DFT results

amorphous WO3 surface bearing 4.1 OH groups per square nanometer, a model of the native oxide on W metal, reaction O-H* + MoCl5 → O-MoCl4* + HCl at a full inhibitor layer of trimethoxy(propyl)silane (bound by Si(nPr)(OMe)3 + H* → SiC5H13O2* + CH4O; 2.0 per nm²), less one molecule per cell,, 1.46 nm² supercell, gas pressure 10 Pa / transition-state theory on r2SCAN+rVV10 (remark: not checked against measurements; from a constrained structure, not a true saddle; one patch of a glass that a learned potential made; with estimated vibrations) / log10 of the net rate per site in s⁻¹, ignoring competing reactions (250 °C): -1.4 / log10 of the net rate per site in s⁻¹, ignoring competing reactions (400 °C): -1.1 / log10 of the net rate per site in s⁻¹, ignoring competing reactions (550 °C): -0.9
disordered RuO2 layer on Ru(0001), with 3.8 OH per nm² (a model of ruthenium's native oxide), reaction O-H* + hexyne → O-(hexyne·H)* (hexyne = 3-hexyne), 1.57 nm² cell, gas at 10 Pa / transition-state theory on r2SCAN+rVV10 (remark: this method missed its lab check on sticking probabilities; a structure isn't fully relaxed; one patch of a glass that a learned potential made; other bonds change too; the path was followed in a higher electronic state; the product can fall back, so it assumes a further step that takes 1 s; with estimated vibrations) / log10 of the net rate per site in s⁻¹, ignoring competing reactions (150 °C): -4.2 / log10 of the net rate per site in s⁻¹, ignoring competing reactions (250 °C): -2.6 / log10 of the net rate per site in s⁻¹, ignoring competing reactions (350 °C): -2.5 / log10 of the net rate per site in s⁻¹, ignoring competing reactions (450 °C): -3.9
amorphous HfO2 with 6.7 OH/nm², reaction [C2H2N3]* + HfCp(NMe2)3 → NMe2* + [C2H2N3]Hf(C5H5)(NMe2)2* (HfCp(NMe2)3 = (cyclopentadienyl)tris(dimethylamido)hafnium) at a full inhibitor layer of 1,2,4-triazole (bound by triazole + OH* → C2H2N3* + H2O; 4.2 per nm²), less one molecule per cell,, 1.19 nm² supercell, gas pressure 10 Pa / transition-state theory on ωB97M-V//r2SCAN+rVV10 (remark: not checked against measurements; an unconfirmed saddle; one patch of a glass that a learned potential made; with estimated vibrations) / log10 of the rate constant of the reaction from the adsorbed state in s⁻¹ (250 °C): -4.5
amorphous MoO3 with 4.1 OH per nm² (a model of molybdenum's native oxide), carrying the product of Ru(dmbd)(CO)3 → Ru(dmbd)(CO)2* + CO, reaction Ru(dmbd)(CO)2* + H2 → Ru(dmbd)(CO)(H2)* + CO, cell footprint 1.46 nm² / optB88-vdW//r2SCAN+rVV10 (remark: not checked against measurements; one patch of a glass that a learned potential made; the precursor's own reaction is doubtful) / reaction energy (from the separated reactants to the separated products): 1.30 eV
clean (100)-oriented TiN surface, reaction MoO2(acac)2 → C10H13MoO6* + H* (by C-H scission, with the H going to the surface's N; MoO2(acac)2 = bis(acetylacetonato)dioxomolybdenum), cell footprint 1.78 nm² / optB88-vdW//r2SCAN+rVV10 (remark: r2SCAN+rVV10 missed its lab check on barriers; crowded by its periodic images; the adsorbed molecule has a nearly broken bond) / activation barrier (from the adsorbed state): 1.18 eV
amorphous Al2O3 with 7.2 OH per nm², reaction C8H17S* + H2 → OctSH + H* at a full inhibitor layer of 1-octanethiol (bound by OctSH + OH* → C8H17S* + H2O; 4.5 per nm²), 1.11 nm² cell / r2SCAN+rVV10 (remark: one patch of a glass that a learned potential made; the slab has a lower form) / Bader charge of the reacting Al atom at the transition state: 2.56 e / Bader charge of the reacting S atom at the transition state: -0.48 e
bare copper(111), reaction C2H5S* → C2H5* + S* at a full inhibitor layer of diethyl disulfide (bound by Et2S2 → 2 C2H5S*; 2.7 per nm²), cell footprint 1.48 nm² / r2SCAN+rVV10 / S-C distance at the transition state (a bond that the reaction breaks): 2.46 Å / lower bound on the transition state's imaginary frequency: 319 cm-1 / zero-point correction to the activation barrier: -0.06 eV
H-terminated Si(110) (one H per top-layer Si atom), reaction Si-H* + MoOCl4 → Si-Cl* + MoHOCl3, cell footprint 1.25 nm² / rev-vdW-DF2//r2SCAN+rVV10 (remark: r2SCAN+rVV10 missed its lab check on barriers; an electron probably moves on adsorption; the path was followed in a higher electronic state) / activation barrier (from the adsorbed state): 1.30 eV
amorphous SiO2 slab terminated by 4.1 F per nm², reaction MoOCl4 → MoOCl3* + Cl*, 1.45 nm² supercell, gas pressure 10 Pa / transition-state theory on optB88-vdW//r2SCAN+rVV10 (remark: r2SCAN+rVV10 missed its lab check on sticking probabilities; one patch of a glass that a learned potential made; the slab has a lower form; with estimated vibrations) / log10 of the rate constant of the reaction from the adsorbed state in s⁻¹ (250 °C): -14.3
bare ruthenium(10-10), tetrakis(dimethylamido)hafnium adsorbed on a full inhibitor layer of (dimethylamino)trimethylsilane (bound by SiMe3(NMe2) → SiC5H14N* + ½ H2; 2.2 per nm²), cell footprint 0.92 nm² / r2SCAN+rVV10 (remark: not checked against measurements; crowded by its periodic images; its electronic state is in doubt; r2SCAN+rVV10's magnetism here may be an artefact; the inhibitors move aside, over an unknown barrier) / molecular adsorption energy (negative if bound): -1.12 eV
Ge(100)-2×1:H, with a single H on every dimer atom, reaction PCl3 → PCl2* + Cl*, 1.28 nm² supercell, gas pressure 10 Pa / transition-state theory on optB88-vdW//r2SCAN+rVV10 (remark: r2SCAN+rVV10 missed its lab check on sticking probabilities; a structure isn't fully relaxed; an approximate top, which may be no true saddle; other bonds change too; the saddle may be that of another motion) / log10 of the rate constant of the reaction from the adsorbed state in s⁻¹ (250 °C): 0.2
bare molybdenum(110), Mo(CO)6 adsorbed on a full inhibitor layer of hexanethiol (bound by HexSH → C6H13S* + ½ H2; 5.9 per nm²), less one molecule per cell,, cell footprint 1.54 nm² / r2SCAN+rVV10 (remark: the reference layer relaxed to a lower form) / shortest distance from the molecule's O to an inhibitor's H: 2.56 Å / height of the precursor's Mo above the undisturbed layer's top heavy atom: 2.1 Å / net Bader charge of the adsorbed molecule: -0.13 e